A (010) slab of MnP-type NiGe (6.9-Å-thick slab) was studied in DFT-LDA, where its work function equals 4.83 eV. Within MS0, a tellurium-on-arsenic substitution (site 1 of 3) in Pt4SrAs6 (C2/c, No. 15) (1/24 substitution) (remark: doubtful: it includes the strain energy of another functional's geometry) is found to have a substitution energy of 0.69 eV. CoCuCl3Br (P1, No. 1) was studied in DFT-LDA, where its calculated band gap equals 0.00 eV. Ni2Pt6Nb (C2/m, No. 12) was studied in DFT (PBEsol), where its bulk modulus equals 268 GPa.